DFT results

r²SCAN on HSE06 geometries gives Cl on O's site next to La on Zr's site in monoclinic ZrO2 [P21/c] (charge +1, spin 1/2, on the O site with 3 Zr at a mean 2.09 Å, about C1 symmetry, nucleus: Zr with 7 O at 2.06 to 2.26 Å, 2.26 Å from the atom with the most spin) (remark: this charge is never the stable one) a ⁹¹Zr quadrupole coupling constant C$_{Q}$ of -31.9 MHz and a site spin magnetisation (Voronoi-cell integration) of -0.007 electrons.
PBEsol on HSE06 geometries gives the Sr-Ti pair (Sr$_{Hf}$–Ti$_{Hf}$) in ordered Hf$_{0.5}$Zr$_{0.5}$O$_{2}$ [Pc] (polar orthorhombic phase, Hf and Zr in alternate (001) planes, charge -1, spin 1/2, about C1 symmetry, nucleus: Zr with 7 O at 2.02 to 2.30 Å, 3.97 Å from the atom with the most spin) (remark: this charge is never the stable one) a ⁹¹Zr quadrupole coupling constant C$_{Q}$ of 22.3 MHz and a site spin magnetisation (Voronoi-cell integration) of 0.010 electrons.